DFT-r2SCAN gives the (010) surface of Ga3Al2P4Sb (space group Imm2) (4.0 Å film) a calculated lowest direct band-gap energy E_dir of 1.237 eV.
DFT-PBEsol gives the (100) face of tetragonal CdHg2S3 (space group I-4m2, No. 119) (6.2 Å film) a calculated lowest direct band-gap energy E_dir of 1.053 eV.
HSE12s gives the (11-20) face of trigonal Hg2ZnTe3 (space group P3m1, No. 156) (4.5 Å film) a calculated lowest direct band-gap energy E_dir of 2.285 eV.
HISS gives the (11-20) face of rhombohedral Ga4BP5 (space group R3m, No. 160) (3.7 Å film) a calculated lowest direct band-gap energy E_dir of 2.874 eV.